Calculated properties

r²SCAN gives LuMn4Al8 (space group I4/mmm) a Mn quadrupolar coupling magnitude of 25.4 MHz and a highest Mn NQR frequency of 7.50 MHz.